DFT results

Pt<sub>2</sub>USi<sub>2</sub> [No. 129] | DFT-r2SCAN | abs(m<sub>spin</sub>) on U (SOC) 2.25 μ_B
NpAg<sub>2</sub>Cs<sub>2</sub>Te<sub>4</sub> [No. 12] | r²SCAN+rVV10 | abs(m<sub>spin</sub>) on Np (SOC) 3.18 μ_B
SnAgLi<sub>2</sub>F<sub>8</sub> [No. 65] | DFT-r2SCAN | abs(m<sub>spin</sub>) on Ag (SOC) 0.54 μ_B
MnHg<sub>2</sub>Rb<sub>3</sub>Cl<sub>9</sub> [No. 164] | r²SCAN+U+rVV10 | abs(m<sub>spin</sub>) on Mn (SOC) 4.43 μ_B